First-principles data

r2SCAN+rVV10 with HSE06 band edges predicts that the Pbam PbZrO3(001)/I-4 ZnAl2Te4(100) interface has a ΔEv (PbZrO3 relative to ZnAl2Te4) of 0.327 eV and a ΔEc (PbZrO3 relative to ZnAl2Te4) of 1.66 eV.

r2SCAN+rVV10 gives P6_3mc CuI(10-10) on top of I-42d CuInSe2(110) a work of interfacial separation of 0.181 J/m^2, a shortest interatomic distance across the interface of 2.31 angstrom and a dipole-induced potential shift at the interface of -0.0141 eV.